Calculated properties

When Cd(HCO$_{2}$)$_{2}$ (Imm2, #44) is calculated with HSE06, the calculated band gap is 5.53 eV. When Ba$_{2}$YPaO$_{6}$ (Fm-3m, #225) is calculated with r²SCAN with spin-orbit coupling, the spin splitting at the valence edge in r2SCAN is 0.000 meV, the Rashba coefficient of the valence edge in r2SCAN is 0.00 eV Å, the spin splitting at the conduction edge in r2SCAN is 0.000 meV, the Rashba coefficient of the conduction edge in r2SCAN is 0.00 eV Å and the valley splitting of the valence edge in r2SCAN is 0.000 meV. We ran an optimally tuned hybrid (PBE-based, with a spin-orbit correction) on Fr$_{2}$PoO$_{3}$ (P2$_{1}$/c, #14) and found that its calculated excess of the least direct gap over the band gap, by the optimally tuned hybrid is 0.00 eV. When K2SnF6 (P31c) is calculated with r2SCAN, the volume is 16.2 Å³ per atom. We ran GW (G0W0@r²SCAN) on Na$_{2}$BaSnS$_{4}$ (I-42d, #122) and found that its calculated band gap is 3.61 eV. Experiment gives Na2BaSnS4 (I-42d) a band gap of 3.27 eV (tetragonal, single crystal). When RaNbO$_{3}$ (R-3m, #166) is calculated with linear response in PBEsol, the electron-phonon coupling λ is 0.25. We ran HSE06 on copper(I) bromide (Fm-3m, #225) and found that its calculated band gap is 1.92 eV. When CuBr (zinc blende, F-43m) is measured, the band gap is 3.05 eV (298 K). We ran r2SCAN on LiBiSe$_{2}$ (Fdd2, #43) and found that its electronic permittivity is 19.65. We ran r2SCAN on KNa2B3O6 (P21/c) and found that its volume is 11.8 Å³ per atom. We ran HSE06 on Bi(CO$_{3}$)F (Fdd2, #43) and found that its net magnetic moment is 0.00 μB per atom. We ran r2SCAN on Ag$_{3}$YCl$_{6}$ (R-3, #148) and found that its net magnetic moment is 0.00 μB per atom. When metatitanic acid (Ima2, #46) is calculated with r²SCAN+D4, at 0 K, by one route, the spontaneous polarisation is 53.8 μC/cm². We ran HSE06 with spin-orbit coupling where it matters, averaged at 300 K on RaBaZnN$_{2}$ (C2/m, #12) and found that its mean hole mass in HSE06 is 1.47 mₑ. We ran r2SCAN on α-Pb3V2O8 (C2) and found that its net magnetic moment is 0.00 μB per atom. We ran r2SCAN on Na$_{2}$BaUOS$_{4}$ (Immm, #71) and found that its volume is 23.9 Å³ per atom. When Ba$_{2}$HfS$_{4}$ (I4/mmm, #139) is calculated with HSE06, the calculated least direct gap is 1.78 eV. When cubic double perovskite Sr$_{2}$AlSbO$_{6}$ is calculated with r2SCAN, the electronic permittivity by r2SCAN is 3.64. When BiScBr6 (R-3) is calculated with r²SCAN+rVV10, the net magnetic moment is 0.00 μB per atom. When tetragonal thallium indium diselenide (I4/mcm, #140) (temperature: 300, doping: 20) is calculated with a relaxation time of 10 fs in r²SCAN, the peak power factor with electrons at 300 K for 10 fs is 2.9 μW/(cm K²) and the peak power factor with holes at 300 K for 10 fs is 3.6 μW/(cm K²). When β-thorium tetrachloride is calculated with r2SCAN, the net magnetic moment is 0.00 μB per atom. We ran the Bethe-Salpeter equation (on r²SCAN's bands) on elpasolite Cs$_{2}$NaInBr$_{6}$ and found that its total oscillator strength of the first bright exciton is 1.31 per nm³, its height of the lowest singlet exciton above the lowest triplet is 135.6 meV, its best-polarised oscillator strength of the first bright exciton is 1.3 per nm³, its binding energy of the lowest singlet exciton by the Bethe-Salpeter equation is 0.659 eV and its separation of the first bright exciton from the lowest singlet is 400 meV. We ran r2SCAN on indium monotelluride (R3m, #160) and found that its electron mass in the lightest direction is 0.137 mₑ, its electron mass in the heaviest direction is 0.145 mₑ, its density-of-states mass of the electrons is 0.137 mₑ, its electrons' distance to the next band at their edge is 1.18 eV, its hole mass in the lightest direction is 0.123 mₑ and its hole mass in the heaviest direction is 1.178 mₑ. Measurements on InTe (tetragonal, I4/mcm) find an electron mass of 0.09 m_e and a hole mass of 0.26 m_e. When Ti$_{3}$AlH (Pm-3m, #221) is calculated with r2SCAN, the resistivity at 300 K of a square wire 8 nm wide in r2SCAN is 93.8 μΩ cm. We ran HSE06 on K2Na2Ag2Se3 (I4mm) and found that its formation energy is -0.88 eV per atom.